First-principles data

| formula | system | method | remark | outward kinetic energy left to the InF2(OH) once it has escaped (estimated after a recoil of 8.361 eV) [eV] |
|---|---|---|---|---|
| a-InGaZnO₄ dosed with 7.7 HF per nm², starting from the bare surface | recoil ejection of InF from the surface, kick along the outward normal to the group InF as a whole, which has 3 In-O and 2 In-F bonds to the surface and whose In lies 1.80 Å below the highest atom, 1.16 nm² cell at 0 K | r²SCAN molecular dynamics | not checked against measurements; may be off, as the trajectory didn't conserve energy well; a learned potential made the glass | 0.17 |